DFT results

Calculations on Al1 Cu1 Ge1 Se4 [No. 82] with HSE yield a calculated energy band gap of 2.02 eV. In experiments on Al1 Cu1 Ge1 Se4 (tetragonal), the band gap is 2.25 eV.

With r²SCAN, we obtain for NaSnN [P63mc] a calculated energy band gap of 1.36 eV.

Calculations on As1 Cd2 I3 Li2 [No. 115] with HSE yield a calculated energy band gap of 2.07 eV.

With HSE, we obtain for Al1 As4 Cu1 Si2 [No. 7] a calculated energy band gap of 1.39 eV.

With HSE06 with spin-orbit coupling, we obtain for S1 Sn1 [No. 40] a calculated energy band gap of 0.64 eV. When S1 Sn1 (orthorhombic, Pnma) is measured, the band gap is 1.08 eV (single crystal, 300 K, indirect, optical absorption).

With G0W0 with spin-orbit coupling, we obtain for Li2PdH4 [I4/mmm] a calculated energy band gap of 3.01 eV.

Calculations on B1 F4 Ga1 [No. 121] with HSE yield a calculated energy band gap of 5.94 eV.

With r²SCAN, we obtain for Os2 Sc1 Ta1 [No. 225] a calculated energy band gap of 0.00 eV.

Calculations on BaC4O4 [C2/m] with DD-r2SCANH with spin-orbit coupling yield a calculated energy band gap of 5.42 eV.

Calculations on As1 Cu1 I1 Y1 [No. 164] with HSE yield a calculated energy band gap of 1.60 eV.

Calculations on F2 O6 V2 Zr1 [No. 164] with HSE yield a calculated energy band gap of 4.13 eV.

Calculations on Mg2 O6 Te1 Zn1 [No. 1] with PBE0 yield a calculated energy band gap of 5.21 eV.

With r2SCAN+rVV10, we obtain for Al1 Ge1 O3 [No. 162] a calculated energy band gap of 4.17 eV.

Calculations on Ba1 P2 Pb2 [No. 166] with r²SCAN yield a calculated energy band gap of 0.24 eV.

Calculations on Li1 Se2 Y1 [No. 8] with HSE yield a calculated energy band gap of 1.52 eV.

Calculations on cubic CsSnBr3 [Pm-3m] (start: r²SCAN) with GW (G0W0 from r2SCAN) yield a calculated energy band gap of 1.16 eV.

With HSE, we obtain for Ga1 O4 Sb1 [No. 65] a calculated energy band gap of 3.05 eV.

Calculations on HgMoO4 [Pmn21] with r2SCAN+D4 yield a calculated energy band gap of 3.18 eV.

Calculations on Al1 O3 Sc1 [No. 12] with HSE yield a calculated energy band gap of 6.12 eV.

With r2SCAN+rVV10, we obtain for C1 Li2 N5 Na1 [No. 2] a calculated energy band gap of 4.27 eV.

Calculations on Ag1 Hg1 I6 Sb1 [No. 146] with HSE yield a calculated energy band gap of 2.04 eV.

Calculations on MgIn2Se4 [Fd-3m] (start: r²SCAN) with GW (G0W0 from r2SCAN) yield a calculated energy band gap of 2.08 eV.

With HSE, we obtain for Cd1 Cl4 Na2 [No. 55] a calculated energy band gap of 5.15 eV.

With HSE, we obtain for LiY3SiS7 [P63] a calculated energy band gap of 3.16 eV.